Simulation summary

| Crystal | Symmetry | System | Theory | Remark | Result |
|---|---|---|---|---|---|
| bare (111)-oriented rhodium surface | - | O atom (bonded to Ru, and to 2 Rh of the surface; one of 2 alike) of intact adsorbed RuO4, adsorbed at an areal density of 1.01/nm² | r2SCAN ΔSCF on r2SCAN+rVV10 geometries | its lab check passed, but had no case like this; partly dissociated, with a bond stretched by over 18%; at best metastable, as a reacted form is lower | O 1s XPS peak position on a Fermi-referenced binding-energy scale calibrated with one measured line 529.57 eV |
| hydroxylated monoclinic ZrO2(-111), with 4.5 bridging OH per nm² | - | N atom (in C6H18HfN3; bonded to 2 C and Hf, and to Zr of the surface; one of 2 alike) of the adsorbed product of the step O-H* + Hf(NMe2)4 → O-Hf(NMe2)3* + HNMe2, coverage 0.75 per nm² | r2SCAN+rVV10 | the product may have lower forms | shortest N–C bond length 1.46 Å; longest N–C bond 1.47 Å; r(N-Hf) 2.16 Å; length of the N-Zr bond to the substrate 2.43 Å; height h above the top non-H atom of the adsorbate-free slab 0.9 Å |
| diamond-cubic Ge | Fd-3m | interstitial Ag | r2SCAN with HSE06 band edges + a hydrogenic model with r2SCAN's band mass | an unsure finite-size correction; a lower state may be missing; spin-orbit coupling matters here, and is left out; too shallow, from the light mass at Γ; less sure for a partly filled d or f shell; this method missed its lab check | ε(+/0) − E_v 0.76 eV; E_c − ε(+/0) 0.00 eV |
| amorphous TiO2 with 4.1 OH per nm² | - | reaction O-H* + butanal → O-(butanal·H)*, 1.46 nm² cell | HSE06-D3(BJ)//r2SCAN+rVV10 | r2SCAN+rVV10 missed its lab check on barriers; one patch of a glass that a learned potential made | E_a from the adsorbed state 0.59 eV; TS energy relative to separated reactants -0.64 eV |
| CaF2(s) | Fm-3m | etch reaction CaF2(s) + 2 HCl(g) → CaCl2(g) + 2 HF(g) | r2SCAN+rVV10 | - | energy of the overall reaction per atom removed 4.17 eV |
| HF* → F* + H* on Si-terminated Mo5Si3(110) | - | - | RPBE//rev-vdW-DF2 | - | activation energy from the adsorbed reactant 0.56 eV; energy of the activated complex relative to the reactant in the gas phase 0.50 eV |
| an interstitial O2 molecule in amorphous In-Ga-Zn oxide (In:Ga:Zn = 1:2:1) | - | at a site beside a void where it rests at charge 0 as a triplet O2 molecule, with O bonded to no metal, and O bonded to Zn at 2.32 Å, Fermi level at the conduction band minimum, against O2 gas | DFT (r2SCAN) | a learned potential made the glass; not checked against measurements, and a related check on crystals missed; without dispersion; one site in one model | ΔE_f (charge 0) 1.16 eV; ΔE_f (charge -1) 0.47 eV; ΔE_f (charge -2) 0.08 eV |
| alpha-phase Al2O3 with a clean exposed (0001) plane | - | ordered monolayer of the thiol C6H5F9S (R-SH → RS* + H*, R = 1H,1H,2H,2H-perfluorohexyl, H* on a surface anion), 1-molecule cell, 2.56 molecules/nm² | BEEF-vdW on rev-vdW-DF2 geometries | this kind of calculation missed its lab check; such changes were mostly too negative | work function change upon coating (vacuum level shift, no band bending) 0.21 eV |
| gas-phase ion-pair dissociation e⁻ + GeOCl → GeO⁺ + Cl⁻ + e⁻ | - | - | B2GP-PLYP-D3(BJ)//ωB97X-D3(BJ) | not checked against measurements | thermochemical threshold at 0 K 8.59 eV |
| gas-phase reaction Ir(EtCp)(chd) → Ir(EtCp) + chd | - | chd: 1,3-cyclohexadiene | a collision-limit estimate on r2SCAN-D4//PBE0-D3(BJ) | not checked against measurements | upper limit of log10 k∞ (k∞ in s⁻¹) at 200 °C -28.0; upper limit of log10 k∞ (k∞ in s⁻¹) at 300 °C -19.3; upper limit of log10 k∞ (k∞ in s⁻¹) at 400 °C -13.2 |
| Ru2Al3 | I4/mmm | interstitial F | DFT (r2SCAN) | - | ΔV_rel, 245-site supercell 12.7 Å3; shortest defect–Al distance 1.71 Å |
| PdSi(010) in the MnP structure with 14.6 × 10^14 O atoms/cm², deposited at random and then annealed | - | 2 structures sampled and averaged, surface repeat unit of 137 Å² | DFT (r2SCAN) | not checked against measurements | k∥-conserving fraction of electron reflection 0.43; interband reflection probability of electrons 0.59 |
| amorphous Si3N4 film surface with NH2 and NH site densities of 4.3 and 4.3 nm⁻², respectively | - | reaction Ru(dmbd)(CO)3 → RuC9H10O3(NH2)* (in which the surface's Si-N bond parts, with what it took from the surface in brackets; Ru(dmbd)(CO)3 = tricarbonyl(2,3-dimethylbutadiene)ruthenium) at a full inhibitor layer of acetic acid (bound by AcOH + NH2* → C2H3O2* + NH3; 4.3 per nm²), less one molecule per cell,, supercell area of 1.16 nm² | rev-vdW-DF2//r2SCAN+rVV10 | not checked against measurements; its edge-sharing tetrahedra may be unusually reactive; one patch of a glass that a learned potential made; the slab has a lower form | reaction energy to the adsorbed products, relative to the separated reactants -0.41 eV |
| amorphous In2O3 | - | O atom (neighbours In at 2.06 Å (which has 6 O), In at 2.11 Å (6 O), In at 2.17 Å (5 O)), melt-quench model no. 3, without defects, 1 eV smearing, energy calibration from the experimental ZnO peak position | LAK with a full core hole on r2SCAN geometries | not checked against measurements; a learned potential made the glass | σ_peak (O K-edge absorption, 1st of 3 peaks) 1.01 Mb; peak absorption cross section at the oxygen K edge (2nd peak out of 3) 0.60 Mb; absolute height of the 3rd of 3 oxygen K-edge absorption peaks 0.64 Mb |
| an isolated pair of neutral Cr and Hf atoms | - | lowest electronic state found, relative to the separate atoms | scalar-relativistic LDA | not checked against measurements; lacks spin-orbit coupling, which matters here | E_int at R = 1.6 Å 0.575 eV; E_int at R = 1.8 Å -2.552 eV; E_int at R = 2 Å -3.088 eV |
| methylated amorphous SiO2 (a model of SiOCH), with 2.8 Si-CH3 and 1.4 OH per nm² | - | reaction O-H* + IiPr → O* and (IiPr·H)* (IiPr = 1,3-diisopropylimidazol-2-ylidene), 1.45 nm² cell | rev-vdW-DF2//r2SCAN+rVV10 | not checked against measurements; one patch of a glass that a learned potential made; the slab may have a lower form | reaction energy to the adsorbed products, relative to the separated reactants -1.55 eV |
| A-type La2O3 | - | Ta_{La} center | hybrid DFT (HSE06) | - | minimum Ta–O interatomic distance in charge state -3 1.96 Å; displacement of Ta from the lattice site in charge state -3 0.46 Å; minimum Ta–O interatomic distance in charge state -4 1.98 Å; displacement of Ta from the lattice site in charge state -4 0.47 Å |
| rhombohedral YOF | R-3m, no. 166 | P_{F} center | r2SCAN with HSE06 band edges | - | zero-phonon line for hole capture in charge state 0 3.34 eV; Franck–Condon shift for hole capture at charge 0 1.09 eV; mean energy of the phonons coupled to hole capture by a centre of charge 0 58 meV; lower bound on the Huang–Rhys factor S for hole capture in charge state 0 18.6; classical barrier height E_b for nonradiative h⁺ capture at q = 0 1.16 eV; FWHM at 300 K of the luminescence from hole capture by a centre of charge 0 0.66 eV |
| H2O + Ge(OH)(SiH3)3 reaction yielding Ge(OH)2(SiH3)2 + SiH4 in water | - | purely implicit solvation in pure water, undissociated molecules at 1 M | LC-ωPBE-D3(BJ)/SMD//B3LYP-D4 | checked against only a few measurements | reaction free energy at 25 °C -15.9 kJ/mol |
| clean CoSi2(111) surface with Si–Co–Si trilayer termination | - | C atom (in C2H5; bonded to 2 H and C, and to Si of the surface) of reacted ZnEt2 (split into C2H5Zn (on Co and Si) and C2H5 (on Si)), adsorbed at an areal density of 0.91/nm² | r2SCAN ΔSCF on r2SCAN+rVV10 geometries | not checked against measurements; other products may be lower | core-level C 1s binding-energy shift (relative to C bonded to 2 H, C and Zn in gaseous ZnEt2, after adding the adsorbate-free surface's work function) -0.91 eV; initial-state part of the C 1s shift (relative to C bonded to 2 H, C and Zn in gaseous ZnEt2, after adding the adsorbate-free surface's work function) 1.40 eV; final-state (screening) part of the C 1s shift (relative to C bonded to 2 H, C and Zn in gaseous ZnEt2, after adding the adsorbate-free surface's work function) -2.31 eV |
| HfO2 | Pca21, no. 29 | Ag interstitial migration, path: the lowest for long-range travel along one line, charge 0 | hybrid DFT (HSE06) | a rival form or path lies close; not checked against measurements | migration volume (positive if pressure raises the barrier) 2.8 Å3 |
| bare (100) face of Si with tilted dimers in p(2×2) periodicity | - | one impact of a neutral 12 eV He atom, incidence along the surface normal, impact parameter 1.79 Å with respect to first-layer Si and 0.84 Å with respect to Si at 1.4 Å depth, surface temperature 0 K, depth counted downward from the top host atom | r2SCAN molecular dynamics | one trajectory, not a mean | change in potential energy ΔU at t = 18.8 fs 5.27 eV; change in potential energy ΔU at t = 22.6 fs 5.65 eV; change in potential energy ΔU at t = 28.7 fs 5.99 eV; change in potential energy ΔU at t = 35.2 fs 3.29 eV; change in potential energy ΔU at t = 41.9 fs 1.85 eV; change in potential energy ΔU at t = 48.2 fs 1.86 eV |
| gas-phase ion-pair formation e⁻ + SiH3(NsBu2) → SiH2(NsBu2)⁺ + H⁻ + e⁻ | - | - | B2GP-PLYP-D3(BJ)//ωB97X-D3(BJ) | not checked against measurements | thermochemical threshold at 0 K 9.03 eV |
| wurtzite Al0.67Sc0.33N with La on 8.33% of the cation sites | - | stress-free, one quasi-random Al28Sc16La4N48 cell, uniform polarization reversal through the layered hexagonal structure | DFT (PBEsol) | the same calculation in r2SCAN+rVV10 missed its lab check; real films switch at far lower fields | intrinsic coercive field for forward switching, from the steepest slope of the energy path 14.9 MV/cm; E_c (intrinsic, max. path slope, backward) 15.7 MV/cm |